Computed values

Within r²SCAN, trigonal SnGe [P3m1, no. 156] is found to have a calculated density of 6.690 g/cm^3, an average nearest-neighbor distance of 2.929 Å, a cell parameter a of 3.321 Å, a cell parameter along the c axis of 9.947 Å and a mean bond length between the Ge site and its 12 nearest neighbours of 3.125 Å. hexagonal Ta2NbCN2 [P-6m2, no. 187] was studied in PBEsol, where its calculated density equals 12.63 g/cm^3, its average nearest-neighbor distance equals 2.216 Å, its cell parameter a equals 2.962 Å, its cell parameter along the c axis equals 8.563 Å and its mean bond length between the Nb site and its 6 nearest neighbours equals 2.213 Å. Within r²SCAN, Rb2PbSeSO6 [R-3m] is found to have a calculated density of 4.819 g/cm^3, an average nearest-neighbor distance of 1.955 Å, a cell parameter a of 5.861 Å, a cell parameter along the c axis of 40.66 Å and a mean bond length between the Pb site and its 6 nearest neighbours of 2.561 Å. Within PBEsol, rock-salt SnSe (under uniaxial strain of +0.75% in the [001] direction) is found to have a calculated density of 6.232 g/cm^3, an average nearest-neighbor distance of 2.967 Å, a minimum first-shell distance around Sn of 2.967 Å, a longest Sn bond length in the first coordination shell of 2.991 Å and an average transverse strain of -0.052 %. In experiments on unstrained SnSe (Pnma), the density is 6.179 g/cm³. Within LDA, TaNbO5 [Pm] (at 8 GPa) is found to have a calculated density of 7.026 g/cm^3, an average nearest-neighbor distance of 1.889 Å, a minimum first-shell distance around Ta of 1.881 Å and a relative volume change of -10.69 %. Zr2SSe3 [P3m1] was studied in PBE+D3(BJ), where its calculated density equals 5.265 g/cm^3, its average nearest-neighbor distance equals 2.642 Å, its cell parameter a equals 3.714 Å, its cell parameter along the c axis equals 11.92 Å and its mean bond length between the Zr site and its 6 nearest neighbours equals 2.654 Å. Within PBE+D3(BJ), hexagonal AlBNSb [P-6m2, no. 187] is found to have a calculated density of 4.485 g/cm^3, an average nearest-neighbor distance of 2.001 Å, a cell parameter a of 3.466 Å, a cell parameter along the c axis of 6.174 Å and a mean bond length between the Sb site and its 3 nearest neighbours of 2.001 Å. tetragonal FeCo2Ni [P4/mmm, no. 123] was studied in PBEsol, where its calculated density equals 9.113 g/cm^3, its average nearest-neighbor distance equals 2.461 Å, its cell parameter a equals 3.480 Å, its cell parameter along the c axis equals 3.496 Å and its mean bond length between the Co site and its 12 nearest neighbours equals 2.465 Å. orthorhombic ZrNb3Si4 [Pmm2, no. 25] was studied in LDA, where its calculated density equals 6.361 g/cm^3, its average nearest-neighbor distance equals 2.595 Å, its cell parameter a equals 3.569 Å, its unit cell dimension b equals 7.578 Å, its cell parameter along the c axis equals 4.655 Å and its mean first-shell distance at the Nb site equals 2.823 Å. Within PBE, hexagonal HCdOF [P63mc, no. 186] is found to have a calculated density of 4.759 g/cm^3, an average nearest-neighbor distance of 1.652 Å, a cell parameter a of 3.574 Å and a mean bond length between the F site and its 6 nearest neighbours of 2.496 Å. Ag2Se [Fm-3m] (-1.2% biaxial strain in the (001) plane) was studied in PBE, where its calculated density equals 7.335 g/cm^3, its average nearest-neighbor distance equals 2.789 Å, its minimum first-shell distance around Ag equals 2.789 Å, its longest Ag bond length in the first coordination shell equals 2.789 Å and its perpendicular strain ε⊥ along the (001) normal equals 2.312 %. Experiment gives unstrained Ag2Se (α, orthorhombic, P212121) a density of 8.25 g/cm³ (pycnometric). Within PBEsol, rhombohedral ZnAuAlO4 [R3m, no. 160] is found to have a calculated density of 7.392 g/cm^3, an average nearest-neighbor distance of 1.955 Å, a cell parameter a of 3.321 Å, a cell parameter along the c axis of 24.94 Å and a mean bond length between the Al site and its 5 nearest neighbours of 1.905 Å.